Simulation summary

1. scandium indium oxide Sc₃InO₆ [R3, rhombohedral]: MS-B86bl mean electron effective mass 0.58 electron masses
2. NaHCl₂ [Pnnm, orthorhombic], +1.5% uniaxial strain along [010]: DFT-r2SCAN mean electron effective mass 0.42 electron masses
3. B₅AlN₄P₂ [R3, rhombohedral], -1% biaxial strain in the (0001) plane: DFT-PBEsol mean electron effective mass 0.74 electron masses
4. MgZn5S4Se2 [P3m1], at 2 GPa: DFT-PBEsol mean electron effective mass 0.16 electron masses
5. C₁₀H₈ClNO₂S [P1̄, triclinic]: r2SCAN+D3(BJ) (remark: doubtful) mean electron effective mass 3.32 electron masses
6. InAl7As7Bi [Cm]: DFT-r2SCAN (remark: doubtful) mean electron effective mass 0.32 electron masses
7. lithium ytterbium telluride LiYbTe₂ [Fd3̄m, cubic]: DFT-r2SCAN mean electron effective mass 0.36 electron masses
8. ordered Rb₀.₅K₀.₅CO [Cmcm, orthorhombic], -3% uniaxial strain along [010]: DFT-r2SCAN mean electron effective mass 0.64 electron masses